Simulation summary

CoSb2-type iridium pernitride, (010)-plane biaxial strain: -1.2% by CHGNet 0.3.0 (machine-learned potential) (remark: doubtful) => atomic volume 9 Å^3/atom